compound	case	theory	remark	shortest N-Si bond distance [angstrom]	longest N–Si bond length [angstrom]	N–Hf bond length to the adsorbate [angstrom]
bare (0001)-oriented β-Si₃N₄ surface	surface N atom (bonded to 2 Si, and to Hf of the adsorbate; 0.3 Å below the adsorbate-free surface's top heavy atom; one of 3 alike) beside intact adsorbed HfCl4, coverage 0.67 per nm²	r2SCAN+rVV10	the surface is metastable, as it has a lower form; partly dissociated, with a bond stretched by over 18%	1.69	1.75	2.21